DFT results

| compound | symmetry | system | method | remark | result |
|---|---|---|---|---|---|
| PbTiO3 | Pm-3m | on the lattice of PbZrO3 | GW (G0W0@PBE) | - | calculated minimum direct band gap 2.687 eV |
| Pb2SnTiO6 | Pmm2 | - | revPBE | doubtful: it includes the strain energy of another functional's geometry | formation energy per atom -1.68 eV per atom |
| LaSc4InN6 | C2/m | - | PBE | - | CBM effective mass 0.44 mₑ |
| MnNi3O4 | P2/m | -1% biaxial strain in the (001) plane | PBEsol | - | longest O–X distance (X = first-shell neighbor) 2.102 angstrom; relative change in the (001) interplanar spacing 0.997 % |